Within SevenNet-l3i5 (machine-learned potential), Sc2InN3 [I4/mmm] is found to have an average volume per atom of 12.0 Å³/atom. Within MACE-MPA-0 (machine-learned potential), NiFe [R-3m, no. 166] (uniaxially strained by +1% along [0001]) is found to have a ΔE vs. the undeformed cell of 1.065 meV/atom and a longitudinal stress in uniaxial tension (+) or compression (−) of 2.975 GPa. Within GGA-PBEsol, a sheet of In3GaTe2Se2 (+2% uniaxial strain in its plane, at right angles to a shortest lattice vector) is found to have an effective mass of electrons of 0.17 m_0. Within rev-vdW-DF2, PbZnO2 [P4mm] (on the lattice of SnZnO2) is found to have a calculated band gap of 1.11 eV.